GdY2As2 (gadolinium yttrium arsenide) [Immm, orthorhombic]; r2SCAN; cell volume per atom 28.2 Å^3/atom